Bi on Ti's site in amorphous Ti47N33O20, mean over sites / r2SCAN meta-GGA (remark: not checked against measurements; a learned potential made the glass) / substitutional formation energy referenced to bulk Bi and bulk Ti: 6.75 eV
aqueous-phase [ReO₂(C₆H₆O₇)(OH)(H₂O)], distorted octahedral, singlet, ligand bound by 1 alcohol O and 1 carboxyl O, protonated at carboxyl O ×2; ligand, in any protonation state: citrate / ωB97M-V/SMD//B3LYP-D4 with no outer waters / Re–O Wiberg bond order to the ligand's alcohol group: 0.75 / Wiberg bond index between Re and the carboxyl O of the ligand: 0.40 / minimum Re=O Wiberg bond order: 1.64 / WBI_max(Re=O): 1.70 / Re–hydroxido Wiberg BO: 0.81 / Wiberg bond index (WBI) of the Re–water bond: 0.22
TiC in Fm3̄m, iron atom occupying a titanium lattice site, rich limits set by the pure elements or spontaneous vacancies, ignoring other compounds / RPBE on r2SCAN geometries (remark: not checked against measurements) / Fe impurity formation energy in the Ti-rich limit, referenced to bulk Fe: 2.18 eV / Fe impurity formation energy in the C-rich limit, referenced to bulk Fe: 1.68 eV
amorphous In-Zn-O with In:Zn = 1:2, O atom (bonded to 1 In and 3 Zn at 1.95 to 2.18 Å), defect-free, quenched sample 5 / r2SCAN with semicore states (remark: such values missed their lab check; a learned potential made the glass) / ¹⁷O quadrupole coupling constant (C_Q): 2.01 MHz
gas-phase ligand exchange PtH2(CH3)Cp + BH3 → PtH3Cp + BH2CH3 / ωB97M-V//ωB97X-D3(BJ) (remark: not checked against measurements; a lower saddle may exist; part of the path wasn't followed, so the barrier may be higher) / singlet TS enthalpy at 298 K with respect to the isolated reactants: 66.1 kJ mol⁻¹
amorphous In-Ga-Zn oxide (In:Ga:Zn = 5:1:3), In atom (bonded to 5 O; to 7 O without the defect; 3.69 Å from the defect) at interstitial H (charge -1; as a hydroxyl; nearest metals Ga at 2.3 Å, Zn at 2.4 Å, In at 2.7 Å, Zn at 2.8 Å and In at 2.9 Å) / r2SCAN meta-GGA (remark: not checked against measurements; a learned potential made the glass; it may ionize in a larger cell; metals trap two of the electrons, and in HSE06 such forms are almost never as stable as charge +1; includes a lasting rearrangement of the glass; without the cell's charged background, about 0.2 eV higher per unit of positive charge; with the core hole its sign may differ) / initial-state In 1s core-level binding energy shift relative to the In average in the defect-free film: -0.14 eV / initial-state In 1s core-level shift (CLS) from the same atom's binding energy in the pristine structure: -0.22 eV
bare Ta(110), Al atom (in C2H5Al; bonded to 2 C, and to 2 Ta of the surface) of reacted AlMe3 (split into C2H5Al (on Ta), H (on Ta) and CH3 (on Ta)), coverage 0.81 per nm² / RPBE ΔSCF on r2SCAN+rVV10 geometries (remark: its lab check passed, but had no case like this; its calibration, in a metal, may not carry over; other products may be lower) / E_B(Al 2p3/2) (E_F = 0, calibrated to one experimental line): 72.39 eV
Cl-terminated Si(100)-(2×1) (one Cl per dimer atom), C atom (in C13H17HfO; bonded to 3 H and O) of reacted Hf(MeCp)2Me(OMe) (split into C13H17ClHfO (with Cl from the slab, with no bond to the surface) and CH3 (on Si)), coverage 0.42 per nm² / r2SCAN+rVV10 (remark: other products may be lower) / shortest C–H bond: 1.09 Å / largest bonded C–H distance: 1.10 Å / length of the C–O bond: 1.40 Å / vertical position with respect to the top non-H surface atom prior to adsorption: 6.2 Å
cubic BAs in F-43m, vacancy of As, net spin 0 μB at charge +1 and 1 μB at charge 0 / HISS (remark: the same atoms are lower as another defect; this method missed its lab check) / trap level E_t − E_v (+/0): 0.94 eV / trap depth E_c − E_t (+/0): 1.21 eV
surface step Rh(acac)3* → Rh(acac)2* + acac* on a slab of Rh(111) carrying 0.6 preadsorbed acetylacetonate per nm², 1.57 nm² cell, acac: acetylacetonate / harmonic transition-state theory on r2SCAN+rVV10//rev-vdW-DF2 (remark: the same calculation in rev-vdW-DF2 missed its lab check on clean surfaces' barriers; an earlier saddle may be higher; the slab's lower magnetic state isn't used; may be too fast, as any rise to the separated fragments isn't counted) / 200 °C forward rate constant, log10(k/s⁻¹): -3.9 / 300 °C forward rate constant, log10(k/s⁻¹): -0.8 / 400 °C forward rate constant, log10(k/s⁻¹): 1.3
amorphous In-Ga-Zn oxide (In:Ga:Zn = 4:1:1), 102 O atoms, defect-free, quenched sample 5 / r2SCAN with semicore states (remark: such values missed their lab check; a learned potential made the glass) / overall mean magnitude of the ¹⁷O NMR quadrupolar coupling C_Q: 3.15 MHz / mean absolute ¹⁷O quadrupolar coupling constant C_Q over the 37 sites coordinated by 3 metal atoms: 4.57 MHz / mean absolute ¹⁷O quadrupolar coupling constant C_Q over the 61 sites coordinated by 4 metal atoms: 2.38 MHz / mean absolute ¹⁷O quadrupolar coupling constant C_Q over the 4 sites coordinated by 5 metal atoms: 1.67 MHz
In₂O₃ in Ia3̄, bixbyite-type structure, in shear on (011) along [11-1], other stresses relaxed / r2SCAN meta-GGA / true shear stress τ at γ = 1.4%: 0.89 GPa / true shear stress τ at γ = 3.5%: 2.23 GPa / true shear stress τ at γ = 7%: 4.42 GPa / true shear stress τ at γ = 10.5%: 6.53 GPa / true shear stress τ at γ = 14%: 8.53 GPa / true shear stress τ at γ = 17.5%: 10.3 GPa